Computed values

HSE06 run on Co3Pd, (0001)-oriented slab, ≈8 Å thick, Pd → Cu substitution at the outermost Pd sites finished: theoretical band-gap energy = 0.00 eV
HSE12s run on KHI2 (100) [I4/mcm], thickness t = 3.9 Å finished: theoretical band-gap energy = 4.96 eV